First-principles data

Calculations on magnesium on the silicon site complexed with phosphorus on the carbon site in 4H-SiC (4H polytype, charge -1, on the C site with 4 Si at 1.89 Å and the Si site with 4 C at 1.88 to 1.89 Å, atom: Mg with 4 C at 2.04 to 2.58 Å and 1 P at 2.32 Å, part of the defect) with PBEsol ΔSCF on r2SCAN geometries (remark: such values missed their lab check, which had only other elements; the frozen core may make Mg's shifts 10 to 20% too large) yield a Mg 2p XPS chemical shift vs. Mg on the Si site (q = -2) of 0.51 eV. With r2SCAN+rVV10, we obtain for the etch step (*O)2SiF2 + Cl(g) → (*O)SiClF2 + *O• (Cl• breaking the Si-O back bond, from the Si side) on a-SiO2 surface, F surface density 4.1 nm⁻² (initial bond lengths at one Si site: Si–F 1.56 and 1.58 Å, Si–O 1.60 and 1.61 Å, cell area 1.45 nm²) (remark: not checked against measurements; one patch of a glass that a learned potential made; one site of one small amorphous model; the surface is metastable, as it has a lower form; without the halogen atom's spin-orbit coupling) a pre-reaction adsorption energy, negative for a bound state of -0.24 eV, a product energy with respect to the separated reactants of 1.07 eV and a product energy relative to the isolated reactants, at the most favourable site found of 0.99 eV.